Calculated properties

transition-state theory on r2SCAN+rVV10 gives pentakis(dimethylamido)tantalum adsorbed on a full inhibitor layer of (dimethylamino)trimethylsilane (bound by SiMe3(NMe2) + H* → SiC3H9* + C2H7N; 2.8 per nm²) on amorphous SiO2 with 4.1 OH per nm² (1.45 nm² cell, gas at 10 Pa) (remark: not checked against measurements; one patch of a glass that a learned potential made; the slab has a lower form; with estimated vibrations) a log10 of the equilibrium fractional coverage of the molecular (non-dissociated) precursor state at 250 °C, ignoring its reactions of -10.3.
transition-state theory on r2SCAN+rVV10 predicts that HfCl4 adsorbed on a full inhibitor layer of trimethoxy(propyl)silane (bound by Si(nPr)(OMe)3 + H* → SiC5H13O2* + CH4O; 2.0 per nm²) on a-TiO2 with a surface OH coverage of 4.1 per nm² (1.46 nm² supercell, gas pressure 10 Pa) (remark: not checked against measurements; it binds more strongly between the inhibitors; one patch of a glass that a learned potential made; with estimated vibrations) has a log10 of the equilibrium fractional coverage of the molecular (non-dissociated) precursor state at 250 °C, ignoring its reactions of -0.7.
transition-state theory on r2SCAN+rVV10 predicts that HfCl4 adsorbed on a full inhibitor layer of trichloro(propyl)silane (bound by Si(nPr)Cl3 → SiC3H7Cl* + 2 Cl*; 1.3 per nm²) on clean (0001) surface of ruthenium (1.57 nm² supercell, gas pressure 10 Pa) (remark: not checked against measurements; the inhibitors move aside, over an unknown barrier; with estimated vibrations) has a log10 of the equilibrium fractional coverage of the molecular (non-dissociated) precursor state at 250 °C, ignoring its reactions of 0.0.
transition-state theory on HSE06-D3(BJ)//r2SCAN+rVV10 predicts that H2 adsorbed on amorphous Si3N4 with 4.3 NH2 and 4.3 NH per nm², carrying the product of Ru(tmm)(CO)3 → Ru(tmm)(CO)2* + CO (1.16 nm² cell, gas at 10 Pa) (remark: not checked against measurements; one patch of a glass that a learned potential made; the slab has a lower form) has a log10 of the equilibrium fractional coverage of the molecular (non-dissociated) precursor state at 250 °C, ignoring its reactions of -7.7.
transition-state theory on HSE06-D3(BJ)//r2SCAN+rVV10 gives dimethylbis(methylcyclopentadienyl)hafnium adsorbed on a full inhibitor layer of (dimethylamino)trimethylsilane (bound by SiMe3(NMe2) + H* → SiC3H9* + C2H7N; 2.5 per nm²) on a-HfO2 with a surface OH coverage of 6.7 per nm² (1.19 nm² supercell, gas pressure 10 Pa) (remark: not checked against measurements; one patch of a glass that a learned potential made; with estimated vibrations) a log10 of the equilibrium fractional coverage of the molecular (non-dissociated) precursor state at 250 °C, ignoring its reactions of -6.8.
transition-state theory on optB88-vdW//r2SCAN+rVV10 gives HfI4 adsorbed on a full inhibitor layer of 3-hexyne (bound by hexyne → C6H9* + ½ H2; 3.4 per nm²) on clean (110) surface of tungsten (1.48 nm² supercell, gas pressure 10 Pa) (remark: not checked against measurements; with estimated vibrations) a log10 of the equilibrium fractional coverage of the molecular (non-dissociated) precursor state at 250 °C, ignoring its reactions of -7.9.
transition-state theory on rev-vdW-DF2//r2SCAN+rVV10 gives bis(diethylamino)silane adsorbed on a full inhibitor layer of butanethiol (bound by BuSH → C4H9S* + ½ H2; 5.9 per nm²) on clean (110) surface of molybdenum (1.54 nm² supercell, gas pressure 10 Pa) (remark: not checked against measurements; with estimated vibrations) a log10 of the equilibrium fractional coverage of the molecular (non-dissociated) precursor state at 250 °C, ignoring its reactions of -11.3.
transition-state theory on optB88-vdW//r2SCAN+rVV10 predicts that tetrakis(dimethylamido)hafnium adsorbed on a full inhibitor layer of benzotriazole (bound by benzotriazole → C6H4N3* + ½ H2; 4.7 per nm²), less one molecule per cell, on clean (111) surface of copper (1.48 nm² supercell, gas pressure 10 Pa) (remark: not checked against measurements; with estimated vibrations) has a log10 of the equilibrium fractional coverage of the molecular (non-dissociated) precursor state at 250 °C, ignoring its reactions of -7.5.
transition-state theory on rev-vdW-DF2//r2SCAN+rVV10 predicts that bis(ethylcyclopentadienyl)ruthenium adsorbed on a full inhibitor layer of acetylacetone (enol) (bound by Hacac + OH* → C5H7O2* + H2O; 3.6 per nm²) on amorphous Al2O3 with 7.2 OH per nm² (1.11 nm² cell, gas at 10 Pa) (remark: not checked against measurements; crowded by its periodic images; one patch of a glass that a learned potential made; the slab has a lower form; with estimated vibrations) has a log10 of the equilibrium fractional coverage of the molecular (non-dissociated) precursor state at 250 °C, ignoring its reactions of -8.8.
transition-state theory on rev-vdW-DF2//r2SCAN+rVV10 predicts that bis(ethylcyclopentadienyl)ruthenium adsorbed on TiN(111) capped by 1 ML O in the next-layer N positions, with one in three O bearing H (0.93 nm² supercell, gas pressure 10 Pa) (remark: not checked against measurements; crowded by its periodic images) has a log10 of the equilibrium fractional coverage of the molecular (non-dissociated) precursor state at 250 °C, ignoring its reactions of -3.8.